DFT results

We ran GGA-PBEsol on a sheet of SnSe2 and found that its formation enthalpy is -0.32 eV/atom.
When Mg2Cu3O5 (space group R3m) is calculated with rSCAN (remark: doubtful: it includes the strain energy of another functional's geometry), the formation enthalpy is -1.48 eV/atom.
When monoclinic ordered PtGe0.5Si0.5 (space group P21) is calculated with GGA-PBE (remark: doubtful: it includes the strain energy of another functional's geometry), the formation enthalpy is -0.39 eV/atom.
We ran r²SCAN on trigonal Ga2AlPAs2 (space group P3m1) (remark: doubtful: it includes the strain energy of another functional's geometry) and found that its formation enthalpy is -0.53 eV/atom.
When FePt2Ni5 (space group P4/mmm) is calculated with GGA-PBEsol, the formation enthalpy is -0.11 eV/atom.
We ran GGA-PBE on Mg2LaNi6Cu3 (space group P63/mmc) and found that its formation enthalpy is -0.22 eV/atom.
We ran PET-OMAD-S (machine-learned potential) on InGa3Al2N6 (space group P3m1) and found that its formation enthalpy is -0.76 eV/atom.
We ran MACE-MPA-0+D3(BJ) (machine-learned potential) on monoclinic HfGeSi4O12 (space group C2) and found that its formation enthalpy is -2.86 eV/atom.